[r²SCAN+U] tetragonal ZnMnSnO4 in P4_122: vibrational free energy (50 K) = 61 meV/atom, vibrational free energy (100 K) = 60 meV/atom, vibrational free energy (200 K) = 50 meV/atom, vibrational free energy (298 K) = 33 meV/atom, vibrational free energy (600 K) = -57 meV/atom, vibrational free energy (1000 K) = -232 meV/atom